{"formula": "La8Al", "sg": "I4/mmm", "xc": "r²SCAN", "nearest neighbours (La–Al) [Å]": 3.41, "nearest neighbours (La–La) [Å]": 3.49}
{"formula": "Ba₃LaTe₄", "sg": "Cmmm, #65", "xc": "r²SCAN+rVV10", "nearest neighbours (La–Te) [Å]": 3.30, "nearest neighbours (Ba–Te) [Å]": 3.43}